Simulation summary

Calculations on gaseous Mg(NH2)(NEt2) (name: amido(diethylamido)magnesium) with binary-encounter-Bethe (BEB) theory on Hartree-Fock orbitals with an ωB97M-V threshold (remark: not checked against measurements) yield a σ_max (total electron-impact ionization) of 18.7 Å² and an E(σ_max) for electron-impact ionization of 72 eV. Calculations on gaseous SiF2BrI (name: bromodifluoroiodosilane) with binary-encounter-Bethe (BEB) theory on Hartree-Fock orbitals with an ωB97M-V threshold (remark: not checked against measurements) yield a σ_max (total electron-impact ionization) of 12.0 Å² and an E(σ_max) for electron-impact ionization of 72 eV. Calculations on gaseous YH(NHMe)2 (name: hydridobis(methylamido)yttrium) with binary-encounter-Bethe (BEB) theory on Hartree-Fock orbitals with an ωB97M-V threshold (remark: not checked against measurements; Hartree-Fock's electronic state may differ from DFT's) yield a σ_max (total electron-impact ionization) of 15.8 Å² and an E(σ_max) for electron-impact ionization of 72 eV. Calculations on gaseous AlBr3(thf) (name: tribromo(tetrahydrofuran)aluminium) with binary-encounter-Bethe (BEB) theory on Hartree-Fock orbitals with an ωB97M-V threshold (remark: not checked against measurements) yield a σ_max (total electron-impact ionization) of 24.7 Å² and an E(σ_max) for electron-impact ionization of 69 eV. Calculations on gaseous LaCp3 (name: tris(cyclopentadienyl)lanthanum) with binary-encounter-Bethe (BEB) theory on Hartree-Fock orbitals with an ωB97M-V threshold (remark: not checked against measurements; its ionization threshold is unsure; Hartree-Fock's electronic state may differ from DFT's) yield a σ_max (total electron-impact ionization) of 37.7 Å² and an E(σ_max) for electron-impact ionization of 72 eV. With binary-encounter-Bethe (BEB) theory on Hartree-Fock orbitals with an ωB97M-V threshold, we obtain for gaseous Rh(MeCp)2 (name: bis(methylcyclopentadienyl)rhodium) (remark: not checked against measurements; Hartree-Fock's electronic state may differ from DFT's) a σ_max (total electron-impact ionization) of 32.8 Å² and an E(σ_max) for electron-impact ionization of 74 eV. Calculations on gaseous GeMe3(StBu) (name: (tert-butanethiolato)trimethylgermane) with binary-encounter-Bethe (BEB) theory on Hartree-Fock orbitals with an ωB97M-V threshold (remark: not checked against measurements) yield a σ_max (total electron-impact ionization) of 26.4 Å² and an E(σ_max) for electron-impact ionization of 70 eV. With binary-encounter-Bethe (BEB) theory on Hartree-Fock orbitals with an ωB97M-V threshold, we obtain for gaseous Rh(acac)(C2H4) (name: (acetylacetonato)(ethylene)rhodium) (remark: not checked against measurements; Hartree-Fock's electronic state may differ from DFT's) a σ_max (total electron-impact ionization) of 25.3 Å² and an E(σ_max) for electron-impact ionization of 80 eV. With binary-encounter-Bethe (BEB) theory on Hartree-Fock orbitals with an ωB97M-V threshold, we obtain for gaseous CHF2I (name: difluoroiodomethane) (remark: not checked against measurements) a σ_max (total electron-impact ionization) of 8.55 Å² and an E(σ_max) for electron-impact ionization of 76 eV. Calculations on gaseous MoH(CO)3 (name: tricarbonylhydridomolybdenum) with binary-encounter-Bethe (BEB) theory on Hartree-Fock orbitals with an ωB97M-V threshold (remark: not checked against measurements; Hartree-Fock's electronic state may differ from DFT's) yield a σ_max (total electron-impact ionization) of 13.2 Å² and an E(σ_max) for electron-impact ionization of 86 eV. Calculations on gaseous FeF2 (name: iron difluoride) with binary-encounter-Bethe (BEB) theory on Hartree-Fock orbitals with an ωB97M-V threshold (remark: not checked against measurements; Hartree-Fock's electronic state may differ from DFT's) yield a σ_max (total electron-impact ionization) of 4.94 Å² and an E(σ_max) for electron-impact ionization of 125 eV. Calculations on gaseous Si(nPr)Cl2 (name: dichloro(propyl)silicon) with binary-encounter-Bethe (BEB) theory on Hartree-Fock orbitals with an ωB97M-V threshold (remark: not checked against measurements) yield a σ_max (total electron-impact ionization) of 16.9 Å² and an E(σ_max) for electron-impact ionization of 71 eV. With binary-encounter-Bethe (BEB) theory on Hartree-Fock orbitals with an ωB97M-V threshold, we obtain for gaseous Rh(NH2)3 (name: triamidorhodium) (remark: not checked against measurements; Hartree-Fock's electronic state may differ from DFT's) a σ_max (total electron-impact ionization) of 14.0 Å² and an E(σ_max) for electron-impact ionization of 78 eV. Calculations on gaseous SiMe2(nBu) (name: butyldimethylsilicon) with binary-encounter-Bethe (BEB) theory on Hartree-Fock orbitals with an ωB97M-V threshold (remark: not checked against measurements) yield a σ_max (total electron-impact ionization) of 20.1 Å² and an E(σ_max) for electron-impact ionization of 70 eV. With binary-encounter-Bethe (BEB) theory on Hartree-Fock orbitals with an ωB97M-V threshold, we obtain for gaseous RuF(CO)2 (name: dicarbonylfluororuthenium) (remark: not checked against measurements; Hartree-Fock's electronic state may differ from DFT's) a σ_max (total electron-impact ionization) of 10.4 Å² and an E(σ_max) for electron-impact ionization of 100 eV. Calculations on gaseous Ru(C2H4)(CO)3 (name: tricarbonyl(ethylene)ruthenium) with binary-encounter-Bethe (BEB) theory on Hartree-Fock orbitals with an ωB97M-V threshold (remark: not checked against measurements; Hartree-Fock's electronic state may differ from DFT's) yield a σ_max (total electron-impact ionization) of 17.7 Å² and an E(σ_max) for electron-impact ionization of 86 eV. With binary-encounter-Bethe (BEB) theory on Hartree-Fock orbitals with an ωB97M-V threshold, we obtain for gaseous P(tBu) (name: (tert-butyl)phosphorus) (remark: not checked against measurements) a σ_max (total electron-impact ionization) of 14.4 Å² and an E(σ_max) for electron-impact ionization of 69 eV. Calculations on gaseous IrCp(C2H4)2 (name: (cyclopentadienyl)bis(ethylene)iridium) with binary-encounter-Bethe (BEB) theory on Hartree-Fock orbitals with an ωB97M-V threshold (remark: not checked against measurements; Hartree-Fock's electronic state may differ from DFT's) yield a σ_max (total electron-impact ionization) of 27.4 Å² and an E(σ_max) for electron-impact ionization of 74 eV. Calculations on gaseous Cu(NMe2) (name: (dimethylamido)copper) with binary-encounter-Bethe (BEB) theory on Hartree-Fock orbitals with an ωB97M-V threshold (remark: not checked against measurements; Hartree-Fock's electronic state may differ from DFT's) yield a σ_max (total electron-impact ionization) of 11.3 Å² and an E(σ_max) for electron-impact ionization of 87 eV. With binary-encounter-Bethe (BEB) theory on Hartree-Fock orbitals with an ωB97M-V threshold, we obtain for gaseous AlMe2Et (name: ethyldimethylaluminium) (remark: not checked against measurements) a σ_max (total electron-impact ionization) of 14.9 Å² and an E(σ_max) for electron-impact ionization of 69 eV. Calculations on gaseous Hguan (name: N,N'-diisopropyl-N'',N''-dimethylguanidine) with binary-encounter-Bethe (BEB) theory on Hartree-Fock orbitals with an ωB97M-V threshold yield a σ_max (total electron-impact ionization) of 29.0 Å². With binary-encounter-Bethe (BEB) theory on Hartree-Fock orbitals with an ωB97M-V threshold, we obtain for gaseous CoClBr2 (name: dibromochlorocobalt) (remark: not checked against measurements; Hartree-Fock's electronic state may differ from DFT's) a σ_max (total electron-impact ionization) of 12.8 Å² and an E(σ_max) for electron-impact ionization of 69 eV. Calculations on gaseous CH2I (name: iodomethyl radical) with binary-encounter-Bethe (BEB) theory on Hartree-Fock orbitals with an ωB97M-V threshold (remark: not checked against measurements) yield a σ_max (total electron-impact ionization) of 7.96 Å² and an E(σ_max) for electron-impact ionization of 59 eV. Calculations on gaseous CrO2Cl2 (name: dichlorodioxochromium) with binary-encounter-Bethe (BEB) theory on Hartree-Fock orbitals with an ωB97M-V threshold (remark: not checked against measurements; its ionization threshold is unsure; Hartree-Fock's electronic state may differ from DFT's) yield a σ_max (total electron-impact ionization) of 10.5 Å² and an E(σ_max) for electron-impact ionization of 88 eV. With binary-encounter-Bethe (BEB) theory on Hartree-Fock orbitals with an ωB97M-V threshold, we obtain for gaseous FeBr2 (name: iron dibromide) (remark: not checked against measurements; Hartree-Fock's electronic state may differ from DFT's) a σ_max (total electron-impact ionization) of 11.0 Å² and an E(σ_max) for electron-impact ionization of 64 eV. With binary-encounter-Bethe (BEB) theory on Hartree-Fock orbitals with an ωB97M-V threshold, we obtain for gaseous CoBr2 (name: cobalt dibromide) (remark: not checked against measurements; Hartree-Fock's electronic state may differ from DFT's) a σ_max (total electron-impact ionization) of 10.6 Å² and an E(σ_max) for electron-impact ionization of 65 eV. With binary-encounter-Bethe (BEB) theory on Hartree-Fock orbitals with an ωB97M-V threshold, we obtain for gaseous GeMe3(O2CH) (name: (formato)trimethylgermane) (remark: not checked against measurements) a σ_max (total electron-impact ionization) of 16.0 Å² and an E(σ_max) for electron-impact ionization of 80 eV. Calculations on gaseous WF2Cl4 (name: tetrachlorodifluorotungsten) with binary-encounter-Bethe (BEB) theory on Hartree-Fock orbitals with an ωB97M-V threshold (remark: not checked against measurements; Hartree-Fock's electronic state may differ from DFT's) yield a σ_max (total electron-impact ionization) of 16.3 Å² and an E(σ_max) for electron-impact ionization of 83 eV. With binary-encounter-Bethe (BEB) theory on Hartree-Fock orbitals with an ωB97M-V threshold, we obtain for gaseous GeMe3(SiMe3) (name: trimethyl(trimethylsilyl)germane) (remark: not checked against measurements) a σ_max (total electron-impact ionization) of 24.5 Å² and an E(σ_max) for electron-impact ionization of 69 eV. With binary-encounter-Bethe (BEB) theory on Hartree-Fock orbitals with an ωB97M-V threshold, we obtain for gaseous NH2 (name: amino radical) (remark: not checked against measurements) a σ_max (total electron-impact ionization) of 2.49 Å² and an E(σ_max) for electron-impact ionization of 84 eV. Calculations on gaseous Ru(allyl)I (name: (allyl)iodoruthenium) with binary-encounter-Bethe (BEB) theory on Hartree-Fock orbitals with an ωB97M-V threshold (remark: not checked against measurements; Hartree-Fock's electronic state may differ from DFT's) yield a σ_max (total electron-impact ionization) of 17.6 Å² and an E(σ_max) for electron-impact ionization of 66 eV. Calculations on gaseous NbCl4 (name: niobium tetrachloride) with binary-encounter-Bethe (BEB) theory on Hartree-Fock orbitals with an ωB97M-V threshold (remark: not checked against measurements; Hartree-Fock's electronic state may differ from DFT's) yield a σ_max (total electron-impact ionization) of 15.5 Å² and an E(σ_max) for electron-impact ionization of 73 eV.